Simulation summary

r2SCAN+D3(BJ) run on Y2H2SeS3 in No. 6, under uniaxial strain of +1.5% in the [010] direction, other dimensions fixed (remark: without LO-TO splitting) finished: maximum zone-center phonon frequency (no LO-TO splitting) = 2647 1/cm
r2SCAN run on L12 Ni3Fe in Pm-3m, -2% uniaxial strain along [110] finished: wavenumber of the lowest-lying optical phonon at the Brillouin zone centre (negative if imaginary) = 213.3 1/cm